We ran DFT-PBEsol on InGa2AlAs4 (I-4) and found that its polycrystalline shear wave velocity is 2.718 km s⁻¹ and its elastic Debye temperature θD is 311.9 K.
We ran SevenNet-l3i5 (machine-learned potential) on Sn2ZrHfAs2 (Ima2, #46) and found that its polycrystalline shear wave velocity is 1.827 km s⁻¹ and its elastic Debye temperature θD is 222.4 K.
We ran DFT-PBEsol on FeNi3 (I4/mmm, #139) (on the lattice of Ni3Al) and found that its polycrystalline shear wave velocity is 3.218 km s⁻¹ and its elastic Debye temperature θD is 481.6 K. Experimentally, unstrained FeNi3 (phase not stated) has a Debye temperature of 400 K (calorimetric, approximate value, specific heat).
We ran DFT-PBEsol on FePt12In3 (P4/mmm) and found that its polycrystalline shear wave velocity is 2.048 km s⁻¹ and its elastic Debye temperature θD is 274.9 K.